DFT-HSE06 run on In dangling bond (backed by two As and two O) with Si in place of the In near the interface of Al2O3 on In-terminated InAs(001), 1.0 Å into the InAs from interface 1, the upper cation-terminated (001) face of InAs against Al2O3 (remark: one site in one model; a hybrid's energy for a metal is a doubtful reference; not checked against measurements) finished: passivation reaction energy (negative if exothermic) exchanging atoms with Si and tetragonal In (Fermi level at mid-gap of InAs) = -0.03 eV
r2SCAN+rVV10 run on hexagonal La₂O₃(0001) hydroxylated to 10.0 OH groups/nm², C atom (bonded to 2 O and C, and to O of the surface) of intact adsorbed acetic acid, coverage 0.83 per nm² (remark: one of several forms of this termination; the surface is metastable, as it has a lower form; at best metastable, as a reacted form is lower; a bond of the surface opens) finished: shortest bond length C-O = 1.33 Å, longest bond length C-O = 1.37 Å, bond length C-C = 1.53 Å, bond length C-O (to the surface) = 1.54 Å, height above the adsorbate-free surface's top heavy atom = 1.1 Å
HSE06 on r2SCAN geometries run on a-In–Ga–Zn–O with cation ratio In:Ga:Zn = 2:1:1, O atom (neighbours Zn at 1.97 Å (which has 4 O), In at 2.09 Å (5 O), In at 2.16 Å (4 O), In at 2.39 Å (6 O); 3.8 Å from the defect) at an O vacancy (charge +1; the missing O was bonded to 2 In, 1 Ga and 1 Zn; nearest metals Ga at 2.2 Å, Zn at 2.2 Å, In at 2.4 Å, In at 2.7 Å and In at 3.2 Å) (remark: a learned potential made the glass; this form is never the stable one in HSE06) finished: net s spin on the atom (in its PAW sphere) = 0.013 electrons, net p spin on the atom (in its PAW sphere) = 0.111 electrons
DFT-HSE06 run on interstitial Ga atom in the vicinity of the a-Al₂O₃/a-InGaZn₄O₇ interface, 0.2 Å into the amorphous Al2O3 from interface 1, bonded to 4 O at charge +3, bonded to 3 O + 2 Zn at charge +1 (remark: one site in one model; this method missed its lab check) finished: isotropic Ga-69 hyperfine coupling of the atom with the most spin (charge state +2) = 2593.8 MHz
ωB97X-D3(BJ) run on vapor-phase H₂S addition to MoOCl₄ producing Mo(OH)(SH)Cl₄ finished: reaction entropy at 298 K and 1 bar = -145.5 J/(mol K), zero-point contribution to the reaction enthalpy = 15.0 kJ/mol
HSE06 on r2SCAN geometries run on indium zinc oxide (amorphous, 1 In per 3 Zn), O atom (bonded to 1 In and 3 Zn; 3.04 Å from the defect) at an O vacancy with one H 3.0 Å away (charge -1; as H on metal; the missing O was bonded to 1 In and 3 Zn; the metals nearest to the vacant site are Zn at 1.4 Å, Zn at 1.5 Å, In at 2.1 Å, Zn at 2.5 Å and Zn at 3.2 Å) (remark: such values missed their lab check; a learned potential made the glass; it may ionize in a larger cell; metals trap two of the electrons, and in HSE06 such forms are almost never as stable as charge +1) finished: quadrupole coupling C_Q of ¹⁷O = 4.46 MHz
DD-PBE0 on HSE06 geometries run on polar orthorhombic HfO₂ in Pca2₁, defect pair of a titanium substitutional on hafnium and an yttrium substitutional on hafnium, charge 0, spin 1/2, about C1 symmetry, nucleus: Hf with 7 O at 2.03 to 2.25 Å, 2.25 Å from the atom with the most spin (remark: a lower, rearranged state exists; the electron may be partly the host's own) finished: net spin on the atom (in its Voronoi cell) = -0.004 electrons
r2SCAN ΔSCF on r2SCAN+rVV10 geometries run on TiN(111), with a full layer of O in the places of the next N, and H on one O in three, C atom (in C4H8O; bonded to 2 H and 2 C; one of 2 alike) of reacted butanal (turned into C4H9O2 (with OH from the slab, on Ti)), coverage 1.08 per nm² (remark: not checked against measurements; an idealized termination; other products may be lower; the hole is probably overscreened in this small cell) finished: core-level C 1s binding-energy shift (relative to C bonded to 2 H and 2 C in gaseous butanal, a mean over 2 such atoms, after adding the adsorbate-free surface's work function) = -2.50 eV, final-state (screening) part of the C 1s shift (relative to C bonded to 2 H and 2 C in gaseous butanal, a mean over 2 such atoms, after adding the adsorbate-free surface's work function) = -1.48 eV
DFT-r2SCAN run on CdTe in F-43m, in biaxial tension in (111), equal strains in the plane, free along its normal finished: volume change (at 12% biaxial strain) = 15.5 %, volume change (at 14% biaxial strain) = 18.5 %
ωB97M(2) with measured sublimation enthalpies and rev-vdW-DF2's formation energy of the solid run on reaction Co(iPr-amd)2(g) + Si2H6(g) → CoSi2(s) + 2 CH3CH(CH3)NCCH2(g) + 2 CH3CN(g) + C2H4(g) + 6 H2(g), iPr-amd: N,N'-diisopropylacetamidinate (remark: the same calculation in ωB97M-V missed its lab check) finished: reaction enthalpy at 298 K = 4.20 eV
RPBE//rev-vdW-DF2 run on elementary step (CH₃)₂NNH₂* → N(CH₃)₂* + NH₂* over Rh(111) at a (Cp) precoverage of 1.9 per nm², 1.57 nm² cell (remark: any barrier to entering the layer is left out) finished: energy of the transition state relative to the gas-phase reactant = 0.54 eV
PBEsol ΔSCF on r2SCAN geometries run on baddeleyite (ZrO₂), defect pair of a gallium substitutional on zirconium and a titanium substitutional on zirconium, charge -1, atom: Ga with 6 O at 1.93 to 2.47 Å, part of the defect (remark: such values missed their lab check, which had only other elements) finished: core-level Ga 2p binding-energy shift (relative to Ga on Zr's site at charge -1) = 0.03 eV
DFT-HSE06 run on an N vacancy near the interface of pseudomorphic Al0.5Ga0.5N on GaN(0001), 6.2 Å into the GaN from interface 2, the N face, (000-1), of GaN against Al0.5Ga0.5N, at a site bonded to 4 Ga (remark: one site in one model; this method missed its lab check) finished: isotropic Ga-69 hyperfine coupling of the atom with the most spin (charge state +2) = 72.8 MHz
harmonic transition-state theory on r2SCAN+rVV10//rev-vdW-DF2 run on reaction H₂O* + Cl* → HCl* + OH* on Al-terminated NiAl(100) (remark: the same calculation in rev-vdW-DF2 missed its lab check on barriers; freeing the products takes more than this barrier; a lower minimum lies just before the saddle; no saddle, and the path may rise further; a reactant or product has no intact minimum) finished: log10 of the forward rate constant in s⁻¹ (200 °C, per site at unit coverages) = 3.8, log10 of the forward rate constant in s⁻¹ (300 °C, per site at unit coverages) = 5.4, log10 of the forward rate constant in s⁻¹ (400 °C, per site at unit coverages) = 6.5
DFT-HSE06 run on zircon-type HfSiO₄, nickel substitutional on silicon, with the pure elements as reservoirs (remark: a lower state may be missing; a hybrid suits this metal reservoir poorly; not checked against measurements) finished: formation energy with Fermi level at valence band top (charge -3) = 20.55 eV
RPBE on r2SCAN geometries run on Nb₄N₃ in I4/mmm, vacancy-mediated migration of lithium, on Nb's site, paired with a vacancy of Nb (remark: not checked against measurements) finished: solute-vacancy binding energy (positive if they attract) = -0.02 eV